At the r2SCAN+rVV10 level, Cs2SbH (space group Cmcm) shows a ΔEf of -0.49 eV/atom.
According to r2SCAN, hexagonal SrCO₃ (space group No. 176) has a ΔEf of -2.31 eV/atom. Measurements on SrCO3 (Pnma) find a formation enthalpy of -1220.1 kJ/mol (298 K).
At the r2SCAN level, orthorhombic YScMnNiIr (space group No. 62) shows a ΔEf of -0.59 eV/atom.
According to r2SCAN, triclinic Ag₂Zn₃O₄ (space group No. 1) has a ΔEf of -1.06 eV/atom.
According to r2SCAN+rVV10, trigonal Ru₃Bi₅ (space group No. 147) has a ΔEf of 0.06 eV/atom.
At the r2SCAN level, orthorhombic CoPdP (space group No. 62) shows a ΔEf of -0.50 eV/atom.
According to r2SCAN+rVV10, orthorhombic Ge₂S₃F₂ (space group No. 20) has a ΔEf of -1.17 eV/atom.
At the r2SCAN level, monoclinic AcS₂ (space group No. 14) shows a ΔEf of -2.17 eV/atom.